Simulation summary

Calculations on diffusion of the Mo vacancy in bulk tetragonal MoSi2 with RPBE+D4 (remark: the same calculation in r2SCAN missed its lab check; its electronic state is unsure; its dispersion energy is unsure) yield an activation energy for migration of 5.60 eV. Calculations on interstitial Ir (Irᵢ) diffusion in TiSi₂ (Fddd) (axes a < b < c) with RPBE on r2SCAN geometries (remark: not checked against measurements) yield an Em (3D) of 1.18 eV and a dissolution energy of Ir at the rate-limiting saddle point (reference: bulk iridium) of 2.75 eV. Calculations on diffusion of the Si vacancy along the coincidence interface of B20 CoSi(001) with bcc Ta(110) (matched at 6:15 surface cells, rotated by 1°, Ta strained by 2.7% and -3.2%) with DFT (PBEsol) (remark: the same calculation in r2SCAN missed its lab check; an idealized interface; not relaxed in its magnetic state; the interface was relaxed in a higher electronic state) yield a migration barrier Em, [100] direction of 1.98 eV, a migration barrier Em, [010] direction of 2.06 eV, a lowest-direction migration energy relative to bulk of 0.95 eV and a migration barrier in the easiest direction minus the bulk's, plus the segregation energy of -0.58 eV. Calculations on vacancy-assisted Be migration in Nb₂N (P3̄1m) (on Nb's site, paired with a vacancy of Nb) with PBEsol on r2SCAN geometries (remark: not checked against measurements; activation energies built on it missed their lab check) yield a migration barrier within the (001) plane of 2.62 eV, an upper bound on the migration barrier for three-dimensional diffusion of 3.09 eV and an E_saddle,max (solute hops) − E_min (solute–vacancy pair) of 2.62 eV. With DFT (PBEsol), we obtain for Al migration by the vacancy mechanism in cubic Sc2O3 (Ia-3) (path: the lowest for long-range travel, on Sc's site, paired with a vacancy of Sc, charge -3) (remark: the pair may not be bound; not checked against measurements) a migration energy barrier of 2.03 eV. Calculations on vacancy-assisted K migration in RuTi (Pm3̄m) (on Ti's site, paired with a vacancy of Ti) with PBEsol on r2SCAN geometries (remark: not checked against measurements; an upper bound; activation energies built on it missed their lab check) yield an Em (3D) of 2.69 eV and an E_saddle,max (solute hops) − E_min (solute–vacancy pair) of 0.72 eV. With r2SCAN meta-GGA, we obtain for diffusion of the interstitial O along the coincidence interface of Al-terminated θ-CuAl2(001) with O-terminated α-quartz SiO2(0001) (matched at 3:5 surface cells, rotated by 15°, SiO2 strained by 3.5% and -0.4%) (remark: this method missed its lab check; an idealized interface) a migration barrier Em, [010] direction of 2.07 eV, a migration barrier Em, [1̄00] direction of 2.07 eV, a lowest-direction migration energy relative to bulk of 0.71 eV and a migration barrier in the easiest direction minus the bulk's, plus the segregation energy of -0.37 eV. Calculations on vacancy-assisted Cr migration in MoP (P6̄m2) (on Mo's site, paired with a vacancy of Mo) with r2SCAN meta-GGA (remark: not checked against measurements; activation energies built on it missed their lab check) yield a migration barrier within the (001) plane of 3.89 eV, an upper bound on the migration barrier for three-dimensional diffusion of 5.30 eV and an E_saddle,max (solute hops) − E_min (solute–vacancy pair) of 1.87 eV.